Simulation summary

Formula; Symmetry; Theory; Bulk modulus K [GPa]
Mg3Cd2Zn3O8; Cm, No. 8; SevenNet-0 (machine-learned potential); 111
Co5Pd3; R3m, No. 160; EAM (force field); 183